DFT results

With HSE06 on r2SCAN+rVV10 geometries, we obtain for perovskite CaTiO3 with 2 Bi for Ca and 1 Ca vacancy in 8 formula units (lowest arrangement found, stress-free, space group Pm) (remark: not checked against measurements) a calculated electronic band gap of 3.33 eV.
Calculations on an O atom (bonded to 3 Ga; 3.08 Å from the defect) at an O vacancy (charge +2; the missing O was bonded to 3 Ga; nearest metals Ga at 1.7 Å, Ga at 2.0 Å, Ga at 2.8 Å, Ga at 3.3 Å and Ga at 3.3 Å) in amorphous Ga₂O₃ with r²SCAN (remark: such values missed their lab check; a learned potential made the glass; includes a lasting rearrangement of the glass) yield a ¹⁷O quadrupole coupling constant (C_Q) of 6.25 MHz and an EFG tensor asymmetry of 0.51.
Calculations on one impact of a neutral 50 eV Ar atom on Cl-exchanged α-quartz SiO₂(0001) (9.7 geminal silanols per nm², 6.3 OH→Cl exchanges per nm²) (projectile launched perpendicular to the surface, aimed to miss chlorine at height 0.7 Å by 1.52 Å and oxygen at depth 2.2 Å by 1.33 Å, 0 K substrate, negative depths lie above the highest host atom) with r2SCAN molecular dynamics (remark: the total energy wasn't well conserved; one trajectory, not a mean) yield a kinetic energy of the substrate at t = 0.8 fs of 0.00 eV, a kinetic energy of the substrate at t = 5 fs of 0.00 eV, a kinetic energy of the substrate at t = 9.2 fs of 0.00 eV, a kinetic energy of the substrate at t = 13.4 fs of 0.08 eV, a kinetic energy of the substrate at t = 17.7 fs of 0.99 eV and a kinetic energy of the substrate at t = 22.2 fs of 3.81 eV.
Calculations on the ligand transfer O* + NbCl5 → O-NbCl4* + Cl*, which hands Cl to a top Al atom (originally bonded to 3 O) on clean amorphous Al₂O₃ surface (1.11 nm² surface cell) with rev-vdW-DF2//r2SCAN+rVV10 (remark: not checked against measurements; one patch of a glass that a learned potential made) yield a reaction energy from the separated reactants to the product of -2.06 eV.
Calculations on a S-on-N substitution neighboring a vacancy on the Ga sublattice (SN–VGa) in wurtzite GaN [P6₃mc] (charge -1, spin 1/2, about C1 symmetry, nucleus: Ga with 4 N at 1.94 to 1.95 Å, 4.73 Å from the atom with the most spin) with PBEsol on HSE06 geometries yield a ⁶⁹Ga quadrupole coupling constant of -1.33 MHz and a net spin within the atom's Voronoi cell of 0.003 electrons.
Calculations on a Ru-on-Zr substitution (RuZr) in monoclinic ZrO₂ (charge -1, spin 1/2, about C1 symmetry, nucleus: O with 1 Ru at 1.99 Å and 2 Zr at 2.02 to 2.14 Å, 1.99 Å from the atom with the most spin) with HSE06 yield a ¹⁷O A-tensor eigenvalue of smallest magnitude of 4.51 MHz, a principal component of A(¹⁷O) with the second-largest magnitude of 7.91 MHz, a ¹⁷O principal hyperfine coupling constant (largest in magnitude) of -12.9 MHz and a core spin-polarisation contribution to A_iso(¹⁷O) of 3.23 MHz.
With rev-vdW-DF2, we obtain for an ordered monolayer of the aminosilane C10H17NSi (O-H* + R-SiMe2(NMe2) → O-SiMe2R* + HNMe2, R = phenyl) on Si(111), with one OH on each top Si atom (grafting density 3.13 molecules/nm², 2 per simulation cell) (remark: not checked against measurements; includes a rearrangement of the surface) a monolayer formation energy per molecule from the uncoated substrate and the vapor (negative values favorable) of -0.61 eV and an areal reaction energy ΔE/A (uncoated surface and gas as reference, ΔE < 0 favorable) of -1.9 eV/nm².
With optB88-vdW//rev-vdW-DF2, we obtain for the reaction 2 Cu(s) + H2O2(g) → Cu2O(s) + H2O(g) (remark: not checked against measurements) an electronic contribution to the reaction energy of -2.62 eV, a Gibbs free energy of reaction at 200 °C and 1 bar partial pressure of each gas of -2.61 eV, a Gibbs free energy of reaction at 300 °C and 1 bar partial pressure of each gas of -2.60 eV and a Gibbs free energy of reaction at 400 °C and 1 bar partial pressure of each gas of -2.60 eV.
Calculations on the reaction H2(g) + CH3* → H* + CH4(g) (exchange with a surface group; the molecule's H atom bonds to the surface group's C atom, and the rest of the molecule stays on the surface) at a surface Ga atom at the trench's edge on β2 phase of the otherwise clean GaAs(001)-(2×4) surface (H bonded to a neighbouring As, A = 2.55 nm² per cell) with HSE06-D3(BJ)//r2SCAN+rVV10 (remark: not checked against measurements) yield an activation energy from the adsorbed state of 1.50 eV, an apparent barrier referenced to separated reactants of 1.37 eV, an activation energy of the reverse reaction starting from the adsorbed products of 1.43 eV and a max(Ej − Ei) over all states i and later states j of the reaction path, including the desorbed state of 1.50 eV.
Calculations on Nb on Hf's site next to interstitial H in monoclinic HfO2 [P21/c] (charge -1, C1 symmetry, local vibrational mode: the 2nd highest of 3) with r²SCAN yield a fractional contribution of the defect's hydrogen atom to the kinetic energy of the mode of 0.95 and a fractional contribution to the kinetic energy of the mode from one oxygen atom located 2.14 Å from the defect hydrogen of 0.03.
With rev-vdW-DF2, we obtain for RuAl(110) slab with Al/Ru termination carrying adsorbed Al(N(CH₃)₂)2 (remark: this method missed its lab check) an energy of formation from Al(s), CH₄(g), NH₃(g) and H₂(g) of 1.03 eV.
With r²SCAN, we obtain for As substituting for Si at the coincidence interface of tetragonal MoSi2(110) with Ta-terminated WC-type TaN(0001) (one solute atom per 0.71 nm², matched at 4:9 surface cells, rotated by 0.1°, TaN strained by 2.8% and 2.5%) (remark: not checked against measurements; an idealized interface, with no sites tried inside the TaN) a min E_seg vs. substitutional solute in bulk MoSi₂ (E_seg < 0: segregation favored) of -0.17 eV.
With TASK on r2SCAN+rVV10 geometries, we obtain for a shorted capacitor of wurtzite Al0.67Sc0.33N (0001) between Pt(111) electrodes (8 cation planes thick, ordered alloy with zigzag chains of the rarer cation, fcc Pt strained to fit the film, abrupt single-domain model, with Nb in place of the metal of the electrode's first plane at its top interface) (remark: not checked against measurements; an electrode reconstructed) a ΔΦBn (mean of top and bottom interfaces, up minus down polarization) of 0.24 eV.
Calculations on Fe on Ti's site in tetragonal BaTiO3 [P4mm] with DD-RSH-CAM (remark: the perfect host is probably unstable at 0 K; a charge may not be stable; this method missed its lab check on levels) yield a zero-phonon line energy E_ZPL for capture of an electron by the defect with charge 0 of 3.30 eV, a lattice relaxation energy for electron capture by the 0 charge state of 1.12 eV, an average vibrational quantum for electron capture by a centre of charge 0 of 57 meV, a lower-bound estimate of the Huang–Rhys parameter S for electron trapping in charge state 0 of 19.8, a configuration-coordinate crossing-point barrier for electron capture by the 0 charge state of 1.05 eV and a photoluminescence peak energy for radiative recombination of a conduction-band electron with the defect in charge state 0 of 2.17 eV.
With HSE06, we obtain for a vacancy of O next to a vacancy of O in rutile GeO2 [P42/mnm] (charge +1, spin 1/2, about C2h symmetry, nucleus: O with 3 Ge at 1.85 to 1.95 Å, 3.42 Å from the atom with the most spin, mean of 4 alike) an a_iso(¹⁷O) of -2.05 MHz, an anisotropic ¹⁷O hyperfine coupling constant b (A∥ = a + 2b) of -0.39 MHz, a ¹⁷O quadrupole coupling constant of 7.45 MHz, an asymmetry parameter of the electric-field-gradient (EFG) tensor of 0.26, a net spin within the atom's Voronoi cell of 0.002 electrons and a local p-channel spin population (PAW-sphere projection) of 0.001 electrons.
Calculations on gaseous GeF(hmds) (name: (bis(trimethylsilyl)amido)fluorogermanium) with ωB97X-D3(BJ) yield a Hirshfeld atomic charge of Ge of 0.39 e, a Hirshfeld atomic charge of F of -0.25 e and a q_Hirsh(N(SiMe₃)₂) of -0.14 e.